Formula; System; Functional; Remark; Frozen-atom removal energy (to take neutral F far away with every atom frozen) [eV]
(100) silicon substrate, originally bare with buckled dimers in a p(2×2) pattern, that has taken up 10.2 × 10¹⁴ F atoms cm⁻²; recoil ejection of F from the surface, kick along the outward normal to the F atom, which has 1 F-Si bond to the surface and is outermost, 1.18 nm² cell at 0 K; HSE06 on r2SCAN geometries; the same calculation in r2SCAN missed its lab check on differences between elements' cohesive energies; 5.59